Calculated properties

monoclinic HfO₂ (space group P2₁/c), La substitutional on Hf paired with an Al substitutional on Hf, charge -1, spin 1/2, about C1 symmetry, nucleus: O with 1 Al at 1.87 Å, 1 O at 2.11 Å, 1 Hf at 2.13 Å and 1 La at 2.47 Å, with the most spin by r2SCAN on HSE06 geometries (remark: this charge is never the stable one; in a test radical the isotropic part was over 25% off the all-electron value) → isotropic hyperfine parameter a for ¹⁷O -89.6 MHz, A_dip(¹⁷O) (A∥ = A_iso + 2A_dip) -75.7 MHz
clean C54-TiSi₂(001), surface Ti atom (bonded to 8 Si, and to Cl of the adsorbate; 0.1 Å above the adsorbate-free surface's top heavy atom; one of 2 alike) beside reacted PCl3 (split into P (on Si and Ti) and 3 × Cl (on Ti)), areal coverage of 0.64 per square nanometer by PBEsol ΔSCF on r2SCAN+rVV10 geometries (remark: its lab check passed, but had no case like this; the thin slab distorts; the surface is metastable, as it has a lower form; other products may be lower) → binding energy offset of the titanium 2p3/2 photoemission peak from the substrate's own peak 0.81 eV
GaS/CuGaP₂Se₆ heterostructure (monolayer on polar monolayer), √3×√3/1×1 supercell, twist angle 30°, polar layer strained to match, its polarization pointing toward GaS, which is on its Cu side by rev-vdW-DF2 (remark: not checked against measurements) → VBM energy with the top-side vacuum level set to zero -5.447 eV, CB edge position vs. top vacuum level -4.565 eV
ordered GeSe₀.₇₅S₀.₂₅ (space group P1̄), Cu in an interstitial position, atomically ordered alloy, each species in equilibrium with its pure elemental phase by DFT-HSE06 (remark: a lower state may be missing; not checked against measurements) → energy of formation for net charge +1 with the electron chemical potential at the VBM -0.14 eV
O on N's site with added H near the interface of Al2O3 on GaN(0001), interface 1 (Al₂O₃ on Ga-polar GaN(0001)), 4.1 Å into the GaN by TASK (remark: one site in one model; a metastable level in HSE06; the passivant doesn't stay bonded at the defect; the same calculation in HSE06 missed its lab check) → (+1/0) charge transition level above the VBM of GaN 0.43 eV
the reaction CH3OH* → CH3* + OH* on Ir(111) precovered with 1.9 hfac per nm², 1.61 nm² cell, hfac: hexafluoroacetylacetonate by harmonic transition-state theory on r2SCAN+rVV10//rev-vdW-DF2 (remark: the same calculation in rev-vdW-DF2 missed its lab check on clean surfaces' barriers; the layer rearranges into a higher form than its reference, and a lower one may exist) → log10 of the reverse reaction rate per site in s⁻¹ at unit coverages and 300 °C -5.1
OCHCHCO/Rh(100) by optB88-vdW//rev-vdW-DF2 (remark: the same calculation in rev-vdW-DF2 missed its lab check on binding energies) → ΔG of adsorption at 200 °C and a pressure of 10 Pa, harmonic adsorbate model -1.35 eV, ΔG of adsorption at 300 °C and a pressure of 10 Pa, harmonic adsorbate model -1.04 eV, ΔG of adsorption at 400 °C and a pressure of 10 Pa, harmonic adsorbate model -0.73 eV
amorphous 2:1:2 indium-gallium-zinc oxide, Ga atom (bonded to 4 O; 2.31 Å from the defect) at interstitial H (charge -1; as a hydroxyl; nearest metals Ga at 2.3 Å, Zn at 2.4 Å, In at 2.9 Å, Zn at 3.1 Å and In at 3.3 Å) by HSE06 on r2SCAN geometries (remark: such values missed their lab check; a learned potential made the glass; the structure isn't a minimum in HSE06; metals trap two of the electrons, and in HSE06 such forms are almost never as stable as charge +1; includes a lasting rearrangement of the glass; the sign means little, as η is near 1) → C_Q (e²qQ/h) of ⁷¹Ga 7.6 MHz
gas-phase EI fragmentation pathway WCl₄(OH) + e⁻ → WCl₃(OH) + Cl⁺ + 2e⁻ by CCSD(T)//ωB97X-D3(BJ) (remark: not checked against measurements) → thermodynamic threshold energy at 0 K 16.06 eV
IrAl(001)/KNbO₃(001)/IrAl(001) capacitor (P4mm film, Ir-terminated electrodes) under short-circuit boundary conditions, 16 cation planes thick, ending in NbO₂ below and KO above, CsCl-type IrAl strained to fit the film, abrupt single-domain model, polarized toward the top interface by LDA on r2SCAN+rVV10 geometries (remark: the same calculation in HSE06 missed its lab check; the electrode is strained by up to 6.1%; sensitive to the k-mesh; carriers spilled into the film in r2SCAN+rVV10, so barriers and fields reflect a pinned band edge, not the interface) → Schottky barrier for electrons ΦBn (P away from the contact) 0.02 eV, electron SBH at the interface on the head side of the polarization vector -0.33 eV, Schottky barrier for holes ΦBp (P away from the contact) 1.50 eV, p-type Schottky barrier with polarisation pointing towards the interface 1.86 eV
amorphous In-Ga oxide (In:Ga = 1:1), O atom (neighbours Ga at 1.90 Å (which has 3 O), In at 2.10 Å (6 O), In at 2.17 Å (6 O); 2.13 Å from the defect) at an O vacancy (charge 0; the missing O was bonded to 1 In and 2 Ga; nearest metals Ga at 1.5 Å, Ga at 1.7 Å, In at 2.3 Å, In at 3.5 Å and In at 3.6 Å) by LAK on r2SCAN geometries (remark: such values missed their lab check; a learned potential made the glass) → NQCC C_Q for ¹⁷O 4.08 MHz, electric field gradient asymmetry parameter 0.69
bilayer of PtSSe (S-Pt-Se from the bottom) in AbC AcB stacking, stacking written from the bottom layer up, anion sites capitalized by r2SCAN+rVV10 (remark: not checked against measurements) → valence band edge vs. the vacuum level above the top surface (at 0.25 of the way along Γ→K) -5.142 eV, wavefunction weight on layer 1 from the bottom at the valence band edge Ev 60 %, wavefunction weight on layer 2 from the bottom at the valence band edge Ev 40 %, CBM energy at 0.77 of the distance from Γ to K, referenced to the top-surface vacuum level -4.197 eV, contribution of layer 1 from the bottom to the conduction band minimum 7 %, contribution of layer 2 from the bottom to the conduction band minimum 93 %
reaction AlH(CH3)2* → Al(CH3)2* + H* on Al-terminated RuAl(100) precovered with 2.5 Me-amd per nm², 1.61 nm² cell, Me-amd: N,N'-dimethylacetamidinate by RPBE//rev-vdW-DF2 (remark: the clean surface's cell may differ in width) → coverage-induced shift of the transition-state energy from its clean-surface value, both relative to the gas phase 1.07 eV
cleavage of the Si–Si bond in the Si cluster model Si(SiH₃)₂(OH)-SiH₃ by aqueous OH⁻, microsolvated by 4 extra waters, 1 mol/L etchant, associative route by LC-ωPBE-D3(BJ)/SMD//B3LYP-D4 (remark: this method missed its lab check) → free energy of activation ΔG_act (25 °C, max. rise from reactants or any prior minimum) 56.0 kJ mol⁻¹, log10(k_Eyring/s⁻¹) per bond at 25 °C with 1 mol/L etchant 3.0
reaction of Pt(CH₂CHCH₂)₂ with HBr to form Pt(CH₂CHCH₂)Br and CH₃CHCH₂ in the gas phase by ωB97M-V//ωB97X-D3(BJ) (remark: this method missed its lab check on transition metals' reaction enthalpies) → enthalpy change from reactants to products at 298 K -37.7 kJ mol⁻¹, reaction Gibbs energy ΔrG at 100 °C and 1 bar -57.3 kJ mol⁻¹, reaction Gibbs energy ΔrG at 200 °C and 1 bar -61.8 kJ mol⁻¹, reaction Gibbs energy ΔrG at 300 °C and 1 bar -66.0 kJ mol⁻¹, reaction Gibbs energy ΔrG at 400 °C and 1 bar -70.0 kJ mol⁻¹
gallium antimonide GaSb (space group F4̄3m), equitriaxial tensile stress state by DFT-PBEsol → hydrostatic stress σh (tension positive) at 12% average linear strain 7.70 GPa, hydrostatic stress σh (tension positive) at 14% average linear strain 7.81 GPa, hydrostatic stress σh (tension positive) at 16% average linear strain 7.77 GPa, hydrostatic stress σh (tension positive) at 18% average linear strain 7.63 GPa
reaction SiI₂OC(CH₃)(CHC(CH₃)(O))* → SiIOC(CH₃)(CHC(CH₃)(O))* + I* on Sc/Si-terminated ScSi(010) (axes c < a < b) by optB88-vdW//rev-vdW-DF2 (remark: the same calculation in rev-vdW-DF2 missed its lab check; further bonds break past the saddle) → ETS − EIS, with the adsorbed reactant as initial state 0.12 eV
wurtzite AlN co-doped with Zn (25% of cation sites) and Ge (25% of cation sites), zero stress, single Al₂₄Zn₁₂Ge₁₂N₄₈ SQS, lowest-energy unconstrained switching path found, 48 f.u. reversed by HSE06 on r2SCAN+rVV10 geometries → theoretical bandgap energy (at the transition state) 2.69 eV
transfer of the cyclo-CCHCHCHCHCH ligand from the W adatom of W(cyclo-CCHCHCHCHCH)* to the W(110) surface by RPBE//rev-vdW-DF2 (remark: this method puts whole depositions too far uphill; an adsorbate's ring lies on the surface, and has nearly left its metal) → reaction energy relative to isolated adsorbed species, without coadsorbate interactions 0.34 eV
a-SiO₂ surface at a coverage of 4.1 OH/nm², band of the antisymmetric Si-O stretch of OH bonded to Si (one mode per cell) at the reacting site before the step (O)2Hf(NEtMe)2* + H2O → (O)2Hf(NEtMe)(OH)* + HNEtMe (earlier: Hf(NEtMe)4 binds at O-H and loses NEtMe as HNEtMe, then the grafted group loses NEtMe as HNEtMe to another O-H), supercell cross-section 1.5 nm² by DFT-PBEsol (remark: such values missed their lab check in r2SCAN+rVV10; one small patch, and a learned potential made the glass) → wave number (harmonic) 1011 cm-1
amorphous Ga-Zn oxide (Ga:Zn = 1:2), Zn atom (bonded to 4 O; 3.01 Å from the defect) at interstitial H (charge -1; as H on metal; nearest metals Zn at 1.6 Å, Ga at 2.9 Å, Zn at 3.0 Å, Zn at 3.2 Å and Ga at 3.4 Å) by DFT-r2SCAN (remark: not checked against measurements; a learned potential made the glass; usually not the lowest form at this charge; without the cell's charged background, about 0.2 eV higher per unit of positive charge; with the core hole its sign may differ) → initial-state Zn 1s binding energy relative to the average for zinc in the defect-free film -0.32 eV, initial-state chemical shift of the Zn 1s XPS binding energy from the same atom's defect-free value -0.13 eV
GeAsSe (space group Pnna), Au in an interstitial position, each chemical potential set to the energy per atom of the pure element by rev-vdW-DF2 with HSE06 band edges (remark: a lower state may be missing; not checked against measurements) → midgap formation energy 0.82 eV, preferred defect charge q with the electron chemical potential at mid-gap 1 e
Cl-covered ZrN(100) at a coverage of 1.2 Cl atoms/nm², starting from the clean surface, 0.84 nm^2 surface supercell by r2SCAN+rVV10 → work function Φ 3.46 eV, work function change relative to the unmodified surface 1.18 eV
amorphous-phase In₂O₃, O atom (bonded to 4 In at 2.12 to 2.38 Å), pristine, quenched model 5 by DFT-r2SCAN (remark: such values missed their lab check; a learned potential made the glass) → NQCC C_Q for ¹⁷O -1.97 MHz, electric field gradient asymmetry parameter 0.70